Within DFT (PBEsol), the (100) monoclinic Ga₂O₃ surface (film 11.9 angstroms in thickness) is found to have an average nearest-neighbor distance of 1.869 Å, a vertical distance between the film's topmost and bottommost nuclei of 10.08 Å and a closest atom–atom distance of 1.833 Å.
Within PBE+D3(BJ), an isolated sheet of trigonal InGaSSe (P3m1, trigonal) (1-layer slab) is found to have an average nearest-neighbor distance of 2.514 Å, a geometric thickness (center to center of the outermost atoms) of 5.052 Å and a lattice parameter a of 3.798 Å.